DFT results

Crystal, Symmetry, Case, Theory, Remark, Result
Al2NiSc, Cmcm, "(001)-oriented single crystal, current direction [100], completely diffuse boundary scattering at the surfaces", r2SCAN + a Boltzmann size-effect model, not checked against measurements; its bulk resistivity comes from a calculation that missed its lab check, square-wire resistivity at 295 K (5 nm wide) 26.7 μΩ cm; square-wire resistivity at 295 K (10 nm wide) 18.9 μΩ cm; square-wire resistivity at 295 K (20 nm wide) 14.9 μΩ cm
h-Al2Ti, -, "top-surface normal (111), J in the surface plane, J ⊥ [10-1], single crystal, p = 0, b > a setting", r2SCAN + a Boltzmann size-effect model, not checked against measurements; its bulk resistivity comes from a calculation that missed its lab check, square-wire resistivity at 295 K (5 nm wide) 66.0 μΩ cm; square-wire resistivity at 295 K (10 nm wide) 40.8 μΩ cm; square-wire resistivity at 295 K (20 nm wide) 28.2 μΩ cm
InIrLi2, F-43m, "J ⟂ [10-1] within the (111) surface plane, single crystal, Fuchs-Sondheimer-type diffuse surfaces with p = 0", r2SCAN + a Boltzmann size-effect model, not checked against measurements; its bulk resistivity comes from a calculation that missed its lab check, square-wire resistivity at 295 K (5 nm wide) 29.5 μΩ cm; square-wire resistivity at 295 K (10 nm wide) 18.4 μΩ cm; square-wire resistivity at 295 K (20 nm wide) 12.8 μΩ cm
L12 Al3Li, -, "J ⟂ [001] within the (110) surface plane, single crystal, Fuchs-Sondheimer-type diffuse surfaces with p = 0", r2SCAN + a Boltzmann size-effect model, not checked against measurements; its bulk resistivity comes from a calculation that missed its lab check, square-wire resistivity at 295 K (5 nm wide) 17.8 μΩ cm; square-wire resistivity at 295 K (10 nm wide) 11.5 μΩ cm; square-wire resistivity at 295 K (20 nm wide) 8.14 μΩ cm
MgPd5P, P4/mmm, "(001) top surface, current along [100], single crystal with fully diffuse surfaces", r2SCAN + a Boltzmann size-effect model, not checked against measurements; its bulk resistivity comes from a calculation that missed its lab check, square-wire resistivity at 295 K (5 nm wide) 44.5 μΩ cm; square-wire resistivity at 295 K (10 nm wide) 28.7 μΩ cm; square-wire resistivity at 295 K (20 nm wide) 20.5 μΩ cm
Al2Pt3Sr, P6/mmm, "J ⟂ [0001] within the (10-10) surface plane, single crystal, Fuchs-Sondheimer-type diffuse surfaces with p = 0", PBEsol + a Boltzmann size-effect model, not checked against measurements; its bulk resistivity comes from a calculation that missed its lab check; the lattice has imaginary phonons at 295 K in one or more functionals, square-wire resistivity at 295 K (5 nm wide) 73.0 μΩ cm; square-wire resistivity at 295 K (10 nm wide) 52.1 μΩ cm; square-wire resistivity at 295 K (20 nm wide) 40.1 μΩ cm
Rh2Si, Pnma, "(011)-oriented single crystal, current direction [100], completely diffuse boundary scattering at the surfaces", r2SCAN + a Boltzmann size-effect model, not checked against measurements; its bulk resistivity comes from a calculation that missed its lab check, square-wire resistivity at 295 K (5 nm wide) 91.8 μΩ cm; square-wire resistivity at 295 K (10 nm wide) 75.7 μΩ cm; square-wire resistivity at 295 K (20 nm wide) 67.7 μΩ cm
Al3Ni, Pnma, "(100) top surface, current in that plane and perpendicular to [001], single crystal with fully diffuse surfaces", r2SCAN + a Boltzmann size-effect model, not checked against measurements; its bulk resistivity comes from a calculation that missed its lab check, square-wire resistivity at 295 K (5 nm wide) 34.9 μΩ cm; square-wire resistivity at 295 K (10 nm wide) 23.5 μΩ cm; square-wire resistivity at 295 K (20 nm wide) 17.6 μΩ cm
ε-Au3In, -, "top-surface normal (001), J in the surface plane, J ⊥ [100], single crystal, p = 0, b > a setting", r2SCAN + a Boltzmann size-effect model, not checked against measurements; its bulk resistivity comes from a calculation that missed its lab check, square-wire resistivity at 295 K (5 nm wide) 29.4 μΩ cm; square-wire resistivity at 295 K (10 nm wide) 20.7 μΩ cm; square-wire resistivity at 295 K (20 nm wide) 16.3 μΩ cm
WC-type MoP, -, "J ⟂ [11-20] within the (0001) surface plane, single crystal, Fuchs-Sondheimer-type diffuse surfaces with p = 0", r2SCAN + a Boltzmann size-effect model, not checked against measurements; its bulk resistivity comes from a calculation that missed its lab check, square-wire resistivity at 295 K (5 nm wide) 38.0 μΩ cm; square-wire resistivity at 295 K (10 nm wide) 24.9 μΩ cm; square-wire resistivity at 295 K (20 nm wide) 18.3 μΩ cm
Cd2Lu, P6/mmm, "(10-10)-oriented single crystal, current direction [0001], completely diffuse boundary scattering at the surfaces", PBEsol + a Boltzmann size-effect model, not checked against measurements; its bulk resistivity comes from a calculation that missed its lab check; the phonons aren't converged; the lattice has imaginary phonons at 295 K in one or more functionals, square-wire resistivity at 295 K (5 nm wide) 21.6 μΩ cm; square-wire resistivity at 295 K (10 nm wide) 17.2 μΩ cm; square-wire resistivity at 295 K (20 nm wide) 15.1 μΩ cm
C49 HfSi2, Cmcm, "J ⟂ [001] within the (110) surface plane, single crystal, Fuchs-Sondheimer-type diffuse surfaces with p = 0", r2SCAN + a Boltzmann size-effect model, not checked against measurements; its bulk resistivity comes from a calculation that missed its lab check, square-wire resistivity at 295 K (5 nm wide) 125 μΩ cm; square-wire resistivity at 295 K (10 nm wide) 80.3 μΩ cm; square-wire resistivity at 295 K (20 nm wide) 57.1 μΩ cm
RhZn, Pm-3m, "orientation-averaged, single crystal, diffuse surface scattering (p = 0)", RPBE + a Boltzmann size-effect model, not checked against measurements; its bulk resistivity comes from a calculation that missed its lab check, square-wire resistivity at 295 K (5 nm wide) 20.4 μΩ cm; square-wire resistivity at 295 K (10 nm wide) 13.0 μΩ cm; square-wire resistivity at 295 K (20 nm wide) 9.25 μΩ cm; square-wire resistivity at 295 K (50 nm wide) 6.98 μΩ cm
Si2Zr, Cmcm, "J ⟂ [100] within the (011) surface plane, single crystal, Fuchs-Sondheimer-type diffuse surfaces with p = 0", r2SCAN + a Boltzmann size-effect model, not checked against measurements; its bulk resistivity comes from a calculation that missed its lab check, square-wire resistivity at 295 K (5 nm wide) 118 μΩ cm; square-wire resistivity at 295 K (10 nm wide) 75.1 μΩ cm; square-wire resistivity at 295 K (20 nm wide) 53.3 μΩ cm
InLi2Pt, F-43m, "orientation-averaged, single crystal, diffuse surface scattering (p = 0)", PBEsol + a Boltzmann size-effect model, not checked against measurements; its bulk resistivity comes from a calculation that missed its lab check, square-wire resistivity at 295 K (5 nm wide) 26.6 μΩ cm; square-wire resistivity at 295 K (10 nm wide) 17.6 μΩ cm; square-wire resistivity at 295 K (20 nm wide) 12.9 μΩ cm; square-wire resistivity at 295 K (50 nm wide) 10.3 μΩ cm
Ni2ScSi2, I4/mmm, "J ⟂ [010] within the (100) surface plane, single crystal, Fuchs-Sondheimer-type diffuse surfaces with p = 0", r2SCAN + a Boltzmann size-effect model, not checked against measurements; its bulk resistivity comes from a calculation that missed its lab check, square-wire resistivity at 295 K (5 nm wide) 21.5 μΩ cm; square-wire resistivity at 295 K (10 nm wide) 16.2 μΩ cm; square-wire resistivity at 295 K (20 nm wide) 13.4 μΩ cm